Simulation summary

[r2SCAN+rVV10//rev-vdW-DF2] atomic H adsorbed on Si-terminated NbSi2(10-12) precovered with 13.7 Si per nm², 1.53 nm² cell (remark: the same calculation in rev-vdW-DF2 missed its lab check on clean surfaces; the layer has a lower arrangement that the search missed): formation energy (against H2(g)) = -0.55 eV, change in adsorption energy from the clean surface (positive if weaker) = -0.01 eV
[PBEsol ΔSCF on r2SCAN+rVV10 geometries] α-cristobalite SiO2(101) with 4.9 single silanols per nm², O atom (in C2H7O3Si; bonded to C and Si; one of 2 alike) of the adsorbed product of the step O-Si(nPr)(OMe)2* + H2O → O-Si(OH)(OMe)2* + C3H8 (earlier: Si(nPr)(OMe)3 binds at O-H and loses OMe as MeOH), coverage 0.61 per nm² (remark: not checked against measurements; the product may have lower forms): core-level O 1s binding-energy shift (relative to O bonded to C and Si in gaseous Si(nPr)(OMe)3) = 0.40 eV